Calculated properties

compound & case & functional & remark & ⁷¹Ga C_Q [MHz] \\
\hline
a-InGaZnO$_{4}$ (cooling rate 270 K/ps) & Ga atom (bonded to 5 O; 3.47 Å from the defect) at an O vacancy (charge 0; the missing O was bonded to 2 In and 2 Zn; nearest metals Zn at 1.5 Å, Zn at 1.9 Å, In at 1.9 Å, In at 2.4 Å and Ga at 3.5 Å) & LAK on r2SCAN geometries & such values missed their lab check; a learned potential made the glass & 23.2 \\